{"compound": "ordered In₀.₂Al₀.₈Sb", "space_group": "#119", "system": "(100) surface plane, 4.4 Å film", "method": "WC", "IP [eV]": 4.87}
{"compound": "Cs₂RbAsF₆", "space_group": "#225", "system": "(110) surface plane, 10.0 Å film", "method": "HISS+SOC", "IP [eV]": 6.47}